- SeS in No. 1, chlorine-for-selenium substitution (site 1 of 3), substitution level 1/12: r2SCAN+D3(BJ) net spin magnetic moment per cell 0.998 Bohr magnetons, maximum atom-resolved spin moment 0.389 Bohr magnetons